Calculated properties

1. Mg4Al3Cr4SbS16 in P2/m, (10-1) surface: r2SCAN meta-GGA surface energy σ 0.8 J m-2
2. Sc7Mo12TcO48 in P1: r2SCAN meta-GGA E$_{f}$ -2.6 eV/atom
3. CaAg2Te2 in Pnma: r2SCAN+rVV10 E$_{f}$ -0.7 eV/atom
4. Sr$_{23}$CaNi$_{24}$O$_{72}$ (strontium calcium nickel oxide) in #8: r2SCAN+U ρ$_{calc}$ 5.32 g/cm3, E$_{hull}$ (compound itself excluded from the hull) 2 meV atom⁻¹